Simulation summary

| Crystal | System | Method | Remark | Result |
|---|---|---|---|---|
| pristine platinum (111) surface | one impact of a neutral 6.8 eV Xe atom, incidence angle 30° from the surface normal, impact parameters 1.38 and 1.69 Å to two top-layer Pt atoms, slab at 0 K, depth measured from the topmost host atom, positive inward | r2SCAN molecular dynamics | one trajectory, not a mean | instantaneous slab kinetic energy (t = 1.3 fs) 0.00 eV; instantaneous slab kinetic energy (t = 24 fs) 0.00 eV; instantaneous slab kinetic energy (t = 44.4 fs) 0.00 eV; instantaneous slab kinetic energy (t = 65 fs) 0.00 eV; instantaneous slab kinetic energy (t = 86.4 fs) 0.05 eV; instantaneous slab kinetic energy (t = 112.7 fs) 0.99 eV |
| Si0.5Ge0.5(100)-(2×1), with one Cl on each dimer atom | one impact of a neutral 25 eV Ar atom, incident along the normal, on a line that passes 0.53 Å from Cl 2.0 Å above the top and 1.22 Å from Ge at the top, slab at 0 K, depths below the host's highest atom, negative above it | r2SCAN molecular dynamics | one trajectory, not a mean | instantaneous slab kinetic energy (t = 1.2 fs) 0.00 eV; instantaneous slab kinetic energy (t = 7.1 fs) 0.00 eV; instantaneous slab kinetic energy (t = 13 fs) 0.01 eV; instantaneous slab kinetic energy (t = 19.3 fs) 0.50 eV; instantaneous slab kinetic energy (t = 25.7 fs) 5.46 eV; instantaneous slab kinetic energy (t = 29.6 fs) 9.13 eV |